At the HSE06 level, orthorhombic CoHf5 [Cmmm, #65] (using the Nb5Co cell parameters) shows a calculated band gap E_g of 0.00 eV. According to r2SCAN, YF3 [P63/mmc] has a calculated band gap E_g of 8.23 eV. According to GW (G₀W₀@r2SCAN), rhombohedral Al4ZnAs4S [R3m, #160] has a calculated band gap E_g of 2.24 eV. At the LDA level, triclinic C6H12O6Re2S2 [P-1, #2] (under 2 GPa) shows a calculated band gap E_g of 1.91 eV. At the HSE06 level, Ba2Y2O5 [C2/m] shows a calculated band gap E_g of 4.37 eV. According to B3PW91, cubic calcium hydride [Fm-3m, #225] has a calculated band gap E_g of 1.55 eV. According to HSE06, Sc2InAgSe4 [P2/m] has a calculated band gap E_g of 0.27 eV. According to M06-SX, monoclinic C32H16O6 [P21/c, #14] (under 1 GPa) has a calculated band gap E_g of 1.72 eV. At the HISS level, TaCo4Al5 [P4/mmm] (-0.5% biaxial strain in the (001) plane) shows a calculated band gap E_g of 0.00 eV. According to PBEsol, tetragonal Ir2TiSc [P4/mmm, #123] has a calculated band gap E_g of 0.00 eV. At the DD-RSH-CAM level, hexagonal copper(I) cyanide [P6mm, #183] (using the AuCN cell parameters) shows a calculated band gap E_g of 4.59 eV. At the PBEsol level, tetragonal Ni6CrSb [P4/mmm, #123] (uniaxial [110] strain of +1.6%) shows a calculated band gap E_g of 0.00 eV. Experimentally, unstrained Zn2SiO4 (willemite, R-3) has a band gap of 5.4 eV. At the HLE16 level, zinc silicate-V [Imma, #74] (+3% biaxial (001) strain at constant perpendicular cell length) shows a calculated band gap E_g of 3.42 eV. At the HISS level, monoclinic Pt5Mn3 [P2/m, #10] (-0.5% isotropic strain within the (001) plane) shows a calculated band gap E_g of 0.00 eV. At the HSE06+D3(BJ) level, monoclinic C6Br3I3 [C2/c, #15] shows a calculated band gap E_g of 2.32 eV. According to PBE0, orthorhombic Zn3SeTe2 [C222, #21] (+1.5% isotropic strain within the (001) plane) has a calculated band gap E_g of 1.57 eV. At the HSE06 level, hexagonal InGeP [P63mc, #186] shows a calculated band gap E_g of 0.00 eV. According to LDA, triclinic WV2SiGe5 [P1, #1] has a calculated band gap E_g of 0.00 eV. At the HSE12s level, orthorhombic Pt3Mg5 [Cmmm, #65] shows a calculated band gap E_g of 0.00 eV. According to HSE06, rhombohedral RhV3Sc2 [R-3m, #166] has a calculated band gap E_g of 0.00 eV. At the HSE06 level, tetragonal SbGaO2Se [P4mm, #99] (+1.5% biaxial (001) strain at constant perpendicular cell length) shows a calculated band gap E_g of 1.45 eV. At the HSE06 level, BaCaAg2As2 [P-3m1] shows a calculated band gap E_g of 0.53 eV. According to r2SCAN, monoclinic GaAlAg4Y6 [C2/m, #12] (+0.8% isotropic strain within the (010) plane) has a calculated band gap E_g of 0.00 eV. According to HSE06, monoclinic HgAg4Ge2Te7 [Cc, #9] has a calculated band gap E_g of 0.67 eV.